Computed values

r2SCAN+U+rVV10 gives KTiCl4 in C2/c a nearest-neighbour Ti–Cl distance of 2.35 Å and a nearest-neighbour K–Cl distance of 3.04 Å.
DFT (r2SCAN) gives Bi2CaOTi2 in P4/mmm, no. 123 a nearest-neighbour Ti–O distance of 2.03 Å, a nearest-neighbour Ti–Bi distance of 2.97 Å and a nearest-neighbour Ca–Bi distance of 3.44 Å.
r2SCAN+rVV10 gives Rb3FeSe4 in C2 a nearest-neighbour Fe–Se distance of 2.32 Å, a shortest Se–Se bond length of 2.39 Å and a nearest-neighbour Rb–Se distance of 3.32 Å.
r2SCAN+rVV10 predicts that C28H36N2 in P-1, no. 2 has a nearest-neighbour C–H distance of 1.08 Å, a nearest-neighbour C–N distance of 1.16 Å and a shortest C–C bond length of 1.39 Å.
DFT (r2SCAN) gives ordered LaGa0.5Al0.5 in P4/mmm, no. 123 a nearest-neighbour La–Ga distance of 3.27 Å and a nearest-neighbour La–Al distance of 3.30 Å.
DFT (r2SCAN) gives Au4Sn2Y in R-3m, no. 166 a nearest-neighbour Au–Sn distance of 2.74 Å and a nearest-neighbour Y–Au distance of 3.06 Å.
r2SCAN+U predicts that CrO6Y2Zn in P-1, no. 2 has a nearest-neighbour Cr–O distance of 1.88 Å, a nearest-neighbour Zn–O distance of 2.01 Å and a nearest-neighbour Y–O distance of 2.22 Å.
DFT (r2SCAN) gives GeLa2P3Pt4 in P-4m2, no. 115 a nearest-neighbour Pt–P distance of 2.40 Å, a nearest-neighbour Pt–Ge distance of 2.48 Å and a nearest-neighbour La–Pt distance of 3.25 Å.
r2SCAN+rVV10 gives C6H10N4 in P21/c, no. 14 a nearest-neighbour H–N distance of 1.02 Å, a nearest-neighbour C–H distance of 1.08 Å and a shortest C–C bond length of 1.39 Å.
r2SCAN+rVV10 gives C9H13Ga in P-1, no. 2 a nearest-neighbour C–H distance of 1.09 Å, a shortest C–C bond length of 1.39 Å and a nearest-neighbour Ga–C distance of 1.96 Å.
r2SCAN+U predicts that KNa2O5Pu in Immm, no. 71 has a nearest-neighbour Pu–O distance of 1.92 Å, a nearest-neighbour Na–O distance of 2.29 Å and a nearest-neighbour K–O distance of 2.96 Å.
DFT (r2SCAN) gives In3RuY in Pm-3m, no. 221 a nearest-neighbour Ru–In distance of 2.85 Å, a shortest In–In bond length of 2.98 Å and a nearest-neighbour Y–In distance of 3.11 Å.
DFT (r2SCAN) predicts that AsCo2PZr4 in Pm, no. 6 has a nearest-neighbour Co–P distance of 2.34 Å, a nearest-neighbour Co–As distance of 2.43 Å and a nearest-neighbour Zr–Co distance of 2.65 Å.
r2SCAN+rVV10 gives Li2OsBr6 in P-31m a nearest-neighbour Os–Br distance of 2.50 Å and a nearest-neighbour Li–Br distance of 2.67 Å.
r2SCAN+rVV10 gives K3Ca2PaSe6 in C2/m a nearest-neighbour Pa–Se distance of 2.79 Å, a nearest-neighbour Ca–Se distance of 2.96 Å and a nearest-neighbour K–Se distance of 3.24 Å.
DFT (r2SCAN) gives EuMo2NaO8 in I-4, no. 82 a nearest-neighbour Mo–O distance of 1.78 Å, a nearest-neighbour Eu–O distance of 2.41 Å and a nearest-neighbour Na–O distance of 2.47 Å.
DFT (r2SCAN) gives Ti2FeIr in Fm-3m a nearest-neighbour Ti–Fe distance of 2.64 Å and a nearest-neighbour Ti–Ir distance of 2.64 Å.
DFT (r2SCAN) gives Ac3AgHg2 in Cmmm, no. 65 a nearest-neighbour Ac–Ag distance of 3.42 Å and a nearest-neighbour Ac–Hg distance of 3.47 Å.
DFT (r2SCAN) gives FeGeAsO in Pmc21 a nearest-neighbour Fe–O distance of 2.01 Å, a nearest-neighbour Ge–O distance of 2.08 Å and a nearest-neighbour Fe–As distance of 2.40 Å.
DFT (r2SCAN) gives FrLiAmO3 in Cmcm a nearest-neighbour Li–O distance of 1.93 Å, a nearest-neighbour Am–O distance of 2.25 Å and a nearest-neighbour Fr–O distance of 3.25 Å.
DFT (r2SCAN) predicts that IrNi2Te4 in C2/m, no. 12 has a nearest-neighbour Ni–Te distance of 2.56 Å and a nearest-neighbour Ir–Te distance of 2.69 Å.
DFT (r2SCAN) predicts that MgNi2Sn in P63/mmc has a shortest Ni–Ni bond length of 2.42 Å, a nearest-neighbour Mg–Ni distance of 2.55 Å and a nearest-neighbour Ni–Sn distance of 2.57 Å.
DFT (r2SCAN) gives Na3Ti2VSe6 in C2/m a nearest-neighbour Ti–Se distance of 2.56 Å, a nearest-neighbour V–Se distance of 2.63 Å and a nearest-neighbour Na–Se distance of 2.89 Å.
DFT (r2SCAN) predicts that CrMoVW2 in P21/m, no. 11 has a nearest-neighbour V–Mo distance of 2.61 Å, a nearest-neighbour W–Cr distance of 2.62 Å and a nearest-neighbour W–Mo distance of 2.65 Å.